First-principles data

crystal, symmetry, case, functional, remark, result
amorphous indium gallium zinc oxide with an atomic ratio of In:Ga:Zn = 1:3:6, -, "O atom (bonded to 1 Ga and 2 Zn at 1.79 to 2.00 Å), quenched structure 2, no defects", LAK on r2SCAN geometries, such values missed their lab check; a learned potential made the glass, C_Q(¹⁷O) 4.65 MHz
gaseous InMe(dmae)⁻, -, "singlet, anion of: (2-dimethylaminoethoxo)(methyl)indium", ωB97X-D3(BJ), -, net Hirshfeld charge on the In atom -0.06 e; Hirshfeld partial charge on the methyl (Me) ligand -0.41 e; Hirshfeld charge on the 2-dimethylaminoethoxo ligand -0.52 e
amorphous layers of HfO2 and SiO2 between TiN(001) contacts with 1.7 × 10¹⁴ cm⁻² of additional oxygen, -, Hf atom (bonded to 7 O at 2.04 to 2.42 Å; 3.6 Å into the amorphous HfO2 from the electrode's outer plane) in a stack, r2SCAN, one small model of the interface, Bader charge on Hf in the ground state 2.70 e
polar orthorhombic (Pca21) ZrO2 with Lu on 6.25% of the cation sites and Ta on 6.25% of the cation sites, -, "stress-free, one quasi-random Zr28Lu2Ta2O64 cell", PBEsol, not checked against measurements, orientationally averaged ε∞ 5.51
reaction Ru(PhEt)* + O* → Ru* + cyclo[C(CH2CH3)CH(O)CHCHCHCH]* on Ru(10-15), -, PhEt: ethylbenzene, rev-vdW-DF2, this method puts whole depositions too far uphill, ΔrE for separately adsorbed species 1.69 eV
baddeleyite-type HfO2, -, "Sn_Hf-V_O pair, 3-fold Hf-coordinated O site, mean distance 2.08 Å, total magnetic moment 1 μB for q = -1 and 0 μB for q = -2", HISS, such values missed their lab check, "vertical defect-to-conduction-band transition energy, initial charge -2 1.61 eV"
w-GaN:Fe with Fe at 25% of cation sites, -, "no applied stress, one SQS realization with cell contents Ga36Fe12N48", r2SCAN+rVV10, an electronic state is unsure, average QTAIM atomic charge of Ga 1.67 e; average QTAIM atomic charge of Fe 1.55 e; average QTAIM atomic charge of N -1.64 e
Ge, -, "N_Ge-H_i pair, ground-state configuration in each charge state", HSE06, "unreliable, as a carrier is only weakly bound", "change in defect formation energy at -1.5% volumetric strain under hydrostatic deformation, charge state -1, Fermi level at the VBM -41 meV"
gas-phase dissociative electron attachment e⁻ + Zn(allyl)2 → Zn(allyl)⁻ + allyl, -, -, r2SCAN-D4//ωB97X-D3(BJ), not checked against measurements, thermodynamic energy threshold E_thr at 0 K 0.93 eV
gas-phase reaction Si(tBu)F3 → SiHF3 + Me2C=CH2, -, -, PBE0-D3(BJ), not checked against measurements, ΔH_298K for the reaction 126.8 kJ/mol; ΔS of reaction at T = 298 K and p = 1 bar 175 J/(mol K)
bare W(110), -, "surface W atom (bonded to 10 W, and to C of the adsorbate; level with the adsorbate-free surface's top heavy atom) beside intact adsorbed CO2, coverage 0.88 per nm²", r2SCAN ΔSCF on r2SCAN+rVV10 geometries, "its lab check passed, but had no case like this; at best metastable, as a reacted form is lower", "binding energy of the W 4f7/2 photoemission line (zero at the Fermi level, calibrated using one measured line) 31.04 eV; W 4f7/2 chemical shift referenced to the substrate's own W 4f7/2 line -0.35 eV; W 4f7/2 core-level shift excluding final-state screening, relative to the same line of the substrate -0.23 eV; relaxation contribution to the W 4f7/2 chemical shift with respect to the substrate peak -0.12 eV"
gaseous CoBr2, -, name: cobalt dibromide, ωB97M-V//ωB97X-D3(BJ), -, energy of the optimised anion relative to the vertically formed anion -0.05 eV
amorphous indium gallium zinc oxide with an atomic ratio of In:Ga:Zn = 2:1:2, -, "O atom (bonded to 1 In and 2 Ga at 1.78 to 2.15 Å), quenched structure 4, no defects", LAK on r2SCAN geometries, such values missed their lab check; a learned potential made the glass, C_Q(¹⁷O) 4.05 MHz
"fluorinated α-Al2O3(0001), with 15.3 bridging F per nm²", -, "recoil ejection of O from the surface, O bonded to 4 Al atoms of the slab and 2.07 Å lower than the highest atom, initial velocity along the outward normal, 1.37 nm² supercell, T = 0 K", r2SCAN molecular dynamics, not checked against measurements, estimated outward kinetic energy Ek retained by the oxygen atom after ejection by a recoil of 23.24 eV 0.58 eV
AlN, -, "point defect Mn_Al, ground-state configuration in each charge state", HSE06, not checked against measurements, "ε(+1/0) − E_VBM at ΔV/V = -1.5% (hydrostatic) 1.365 eV; ε(+1/0) − E_VBM at ΔV/V = +1.5% (hydrostatic) 1.284 eV; ε(+1/0) − E_VBM at -2% biaxial (001) strain 1.622 eV; ε(+1/0) − E_VBM at +2% biaxial (001) strain 1.015 eV; Fermi level above EV at which the stable charge state changes between +1 and 0, for the lowest-energy defect orientation at -1% strain under uniaxial stress along [100] 1.419 eV; Fermi level above EV at which the stable charge state changes between +1 and 0, for the lowest-energy defect orientation at +1% strain under uniaxial stress along [100] 1.305 eV"
pristine TiN(100), -, "inhibitor layer of butyltrihydroxysilane (bound by Si(nBu)(OH)3 → SiC4H11O3* + ½ H2), cell footprint 1.78 nm²", rev-vdW-DF2//r2SCAN+rVV10, r2SCAN+rVV10 missed its lab check on layers' densities and losses; its electronic state is in doubt, "ΔE_rxn per added molecule, 0 → 0.6 nm⁻² -2.26 eV; ΔE_rxn per added molecule, 0.6 → 1.1 nm⁻² -2.93 eV; ΔE_rxn per added molecule, 1.1 → 1.7 nm⁻² -2.78 eV; ΔE_rxn per added molecule, 1.7 → 2.2 nm⁻² -2.81 eV; ΔE_rxn per added molecule, 2.2 → 3.4 nm⁻² -2.52 eV; ΔE_rxn per added molecule, 3.4 → 3.9 nm⁻² -2.72 eV"
"1T-SnS2 monolayer, free-standing, with adjacent upper-face and lower-face S vacancies at minimum separation and one Ta atom", -, -, HSE06+rVV10 on r2SCAN+rVV10 geometries, not checked against measurements; a trap on the path costs more to leave, trans-sheet penetration energy barrier measured from the as-landed position 1.07 eV
gas-phase dissociation [(InCl3)2]⁻ → InCl3⁻ + InCl3, -, -, ωB97M-V//ωB97X-D3(BJ), not checked against measurements, ΔE_diss(0 K) 1.66 eV
gaseous Ti(OiPr)4, -, name: tetraisopropoxotitanium (TTIP), binary-encounter-Bethe (BEB) theory on Hartree-Fock orbitals with an ωB97M-V threshold, not checked against measurements; Hartree-Fock's electronic state may differ from DFT's, maximum total electron ionization cross section σ_max 39.6 Å²; electron energy at the ionization cross section maximum 82 eV
amorphous indium gallium zinc oxide with an atomic ratio of In:Ga:Zn = 2:3:1, -, "O atom (bonded to 2 Ga and 1 Zn; 3.14 Å from the defect) at an O vacancy holding one H (charge +1; as H on metal; the missing O was bonded to 1 In and 2 Ga; nearest metals Ga at 2.0 Å, In at 2.0 Å, Ga at 2.4 Å, Ga at 3.5 Å and Zn at 3.5 Å)", r2SCAN, "not checked against measurements; a learned potential made the glass; without the cell's charged background, about 0.2 eV higher per unit of positive charge; with the core hole its sign may differ", initial-state chemical shift of the O 1s binding energy from its mean in the defect-free film -0.29 eV; change in the atom's initial-state O 1s binding energy on introducing the defect 0.07 eV
pair of neutral Si and Pb atoms in vacuum, -, "zero of energy at infinitely separated atoms, lowest electronic state obtained", scalar-relativistic MP2, "not checked against measurements; lacks spin-orbit coupling, which matters here", E_int at R = 1 Å 138.5 eV; E_int at R = 1.1 Å 88.57 eV; E_int at R = 1.2 Å 57.46 eV; E_int at R = 1.3 Å 37.46 eV; E_int at R = 1.4 Å 24.23 eV; E_int at R = 1.5 Å 15.30 eV
amorphous In-Ga-Zn oxide (In:Ga:Zn = 4:2:3), -, nearest metal to an H on metal at an O vacancy holding one H (charge -1; with two electrons trapped on metals), LAK on r2SCAN geometries, such values missed their lab check; a learned potential made the glass; most sites may ionize in a larger cell; most sites are probably less stable than at charge +1, mean absolute ⁶⁷Zn quadrupolar coupling constant C_Q over 5 sites where that atom is Zn 20.8 MHz; smallest absolute ⁶⁷Zn NQCC (C_Q) of 5 sites with Zn in that position 15.1 MHz; upper end of the range of ⁶⁷Zn C_Q magnitudes across 5 sites occupied by zinc 26.3 MHz; 1σ spread in the magnitude of C_Q(⁶⁷Zn) across 5 Zn sites 4.8 MHz
gas-phase dissociative ionization e⁻ + AlMe2(NEt2) → AlMe2 + NEt2⁺ (rearranged) + 2 e⁻, -, -, PBE0-D3(BJ)//ωB97X-D3(BJ), not checked against measurements, thermodynamic energy threshold E_thr at 0 K 8.97 eV
surface formed by adsorbing HF on bare MgO(100) at an areal density of 17.0 nm⁻², -, simulation cell with a 1.41 nm² cross-section parallel to the surface, r2SCAN+rVV10, "a rebuilt layer, which a real surface needn't reach", "modification-induced vacuum level shift, measured against the potential deep inside the slab 2.29 eV"
cuprite Cu2O, -, point defect Ni_i, HSE06, "a lower state may be missing; spin-orbit coupling matters here, and is left out; less sure for a partly filled d or f shell; this method missed its lab check", (0/+) level relative to the valence band maximum 1.07 eV; (0/+) level's depth below the conduction band minimum 0.97 eV
amorphous In-Zn oxide (In:Zn = 1:1), -, "O atom (bonded to 3 In and 1 Zn; 2.63 Å from the defect) at an O vacancy (charge 0; the missing O was bonded to 4 In; nearest metals In at 1.9 Å, In at 2.1 Å, In at 2.2 Å, In at 2.4 Å and Zn at 3.5 Å)", r2SCAN, such values missed their lab check; a learned potential made the glass; it may ionize in a larger cell, C_Q(¹⁷O) 2.65 MHz; asymmetry parameter of the nuclear quadrupole interaction 0.58
H interstitial in amorphous In-Ga-Zn-O (In:Ga:Zn = 2:2:1), -, "sample #6, 168 atoms", DD-PBE0 + transition-state theory with r2SCAN prefactors, "a learned potential made the glass; the activation energy is too high, to judge by measurements; corrected for the glass's own relaxation", base-10 logarithm of the defect diffusivity in cm²/s at 100 °C in the +1 charge state -18.4; base-10 logarithm of the defect diffusivity in cm²/s at 200 °C in the +1 charge state -14.8; base-10 logarithm of the defect diffusivity in cm²/s at 300 °C in the +1 charge state -12.5; base-10 logarithm of the defect diffusivity in cm²/s at 400 °C in the +1 charge state -10.8
gaseous BF(OH)2, -, name: fluorodihydroxyborane, ωB97M-V//ωB97X-D3(BJ), -, "O 2p contribution to the orbital from which the electron is removed in vertical ionisation 99 %; r_rms (ionized orbital, vertical ionization) 1.4 Å"
bixbyite In2O3, -, "F_O-Mg_In pair, q = 0, In site (6 × O, 2.18 Å)", r2SCAN, such values missed their lab check, O 1s EB(defective) − EB(pristine) in the initial-state picture for an atom 3.5 Å from the defect centre 0.10 eV; O 1s EB(defective) − EB(pristine) in the initial-state picture for an atom 3.6 Å from the defect centre 0.31 eV
amorphous In-Zn mixed oxide with a molar In-to-Zn ratio of 2:1, -, "Zn atom (neighbours O at 1.98, 2.04, 2.06, 2.10 and 2.14 Å; nearest metal Zn at 2.85 Å; 2.65 Å from the defect) at interstitial H (charge +1; as a hydroxyl; nearest metals In at 2.6 Å, In at 2.6 Å, Zn at 2.7 Å, Zn at 2.8 Å and Zn at 3.0 Å)", r2SCAN, "not checked against measurements; a learned potential made the glass; includes a lasting rearrangement of the glass; without the cell's charged background, about 0.2 eV higher per unit of positive charge; with the core hole its sign may differ", initial-state chemical shift of the Zn 1s binding energy from its mean in the defect-free film -0.15 eV; change in the atom's initial-state Zn 1s binding energy on introducing the defect 0.46 eV
atomic B adlayer on Ir(211), -, 1.09 nm² of surface per periodic cell, optB88-vdW//rev-vdW-DF2, the surface itself rearranges, "E_form per adsorbate (mean, 11.0 nm⁻², reference states BH3(g), H2(g)) -1.34 eV; E_form per adsorbate (mean, 20.1 nm⁻², reference states BH3(g), H2(g)) -1.17 eV"
tungstenite (WS2), P63/mmc, "point defect Be_W, μi = μi(pure element) for every species", HSE06, a hybrid suits this metal reservoir poorly; not checked against measurements, E_form at the VBM (q = 0) 4.84 eV